Crystal	System	Method	d_min(Hf–F) [Å]	Length of the longest hafnium–fluorine bond [Å]	Shortest Hf–O_surf bond distance [Å]	Distance from Hf to the farthest surface O atom bonded to it [Å]	Height relative to the topmost heavy atom of the surface before adsorption [Å]
hydroxylated α-Al2O3(0001) surface with 15.3 bridging OH groups per nm²	Hf atom (bonded to 4 F, and to 3 O of the surface) of intact adsorbed HfF4, adsorbate coverage of 0.73 per nm²	r2SCAN+rVV10	1.91	1.98	2.37	2.38	1.9